DFT results

wurtzite GaN (P63mc), Be on Ga's site next to Be on Ga's site, charge -1, spin 1/2, about Cs symmetry, nucleus: N with 1 Be at 1.83 Å and 3 Ga at 1.93 Å, 2.76 Å from the atom with the most spin
functional: PBEsol on HSE06 geometries
¹⁴N Fermi contact hyperfine constant: 12.2 MHz
axial part b of the ¹⁴N hyperfine interaction (A∥ = a_iso + 2b): 4.26 MHz
¹⁴N quadrupole coupling constant e²qQ/h: -0.56 MHz
net spin within the atom's Voronoi cell: 0.084 electrons

wurtzite AlN, Hᵢ-Ti_Al associate, charge -2, spin 1, about Cs symmetry, nucleus: N with 3 Al at 1.81 to 1.84 Å and 1 Ti at 2.19 Å, 2.19 Å from the atom with the most spin
functional: PBEsol on HSE06 geometries
¹⁴N Fermi contact hyperfine constant: -2.39 MHz
axial part b of the ¹⁴N hyperfine interaction (A∥ = a_iso + 2b): -0.52 MHz
¹⁴N quadrupole coupling constant e²qQ/h: -0.16 MHz
net spin within the atom's Voronoi cell: 0.056 electrons

β-Si₃N₄ (P6₃/m), Pd_Si, charge 0, spin 1, about C1 symmetry, nucleus: N with 2 Si at 1.68 to 1.69 Å and 1 Pd at 2.05 Å, 2.05 Å from the atom with the most spin
functional: DD-PBE0 on HSE06 geometries
remark: the ground state is unsure
¹⁴N Fermi contact hyperfine constant: 21.6 MHz
axial part b of the ¹⁴N hyperfine interaction (A∥ = a_iso + 2b): 6.81 MHz
¹⁴N quadrupole coupling constant e²qQ/h: -2.56 MHz
net spin within the atom's Voronoi cell: 0.309 electrons

cubic BN (F4̄3m), Va_N-Mg_B associate, charge +1, spin 1/2, about C3v symmetry, nucleus: N with 4 B at 1.48 to 1.61 Å, 1.48 Å from the atom with the most spin, mean of 3 alike
functional: r²SCAN on HSE06 geometries
remark: in a test radical the isotropic part was over 25% off the all-electron value
¹⁴N Fermi contact hyperfine constant: 1.32 MHz
axial part b of the ¹⁴N hyperfine interaction (A∥ = a_iso + 2b): 1.49 MHz

tetragonal ZrSiO₄ (I4₁/amd), N_O-N_O associate, charge +1, spin 1/2, about C1 symmetry, nucleus: N with 1 N at 1.36 Å, 1 Si at 1.78 Å and 1 Zr at 2.16 Å, part of the defect and with the most spin
functional: HSE06 hybrid DFT
remark: a lower, rearranged state exists
¹⁴N Fermi contact hyperfine constant: 28.1 MHz
axial part b of the ¹⁴N hyperfine interaction (A∥ = a_iso + 2b): 30.6 MHz
¹⁴N quadrupole coupling constant e²qQ/h: -4.03 MHz
η_EFG: 0.42
net spin within the atom's Voronoi cell: 0.596 electrons
s contribution to the site's PAW-sphere spin magnetisation: 0.017 electrons